Task: estimate the r²SCAN and r²SCAN+rVV10 result for Cu₃NbTe₃S (space group R3m).
Answer: static dielectric constant 9

Q: What does r²SCAN with spin–orbit coupling give for electrons in CuSnIrS4 (space group Imma) (remark: The undoped crystal's own electrons and holes change the coefficient by 10 μV/K or more up to 10¹⁸ per cm³ at 900 K, and the second set's often at heavier doping and lower temperature too. Those values hang on the gap, and on giving electrons and holes the same relaxation time. r2SCAN usually makes a gap too narrow. HSE06 gives these bands a gap of 1.54 eV)?
A: The highest power factor over relaxation time (with a coefficient of at least 100 microvolt per K, 300 K) is 2.8 ×10¹⁰ W/(m K² s) and the highest power factor over relaxation time (with a coefficient of at least 100 microvolt per K, 600 K) is 24 ×10¹⁰ W/(m K² s).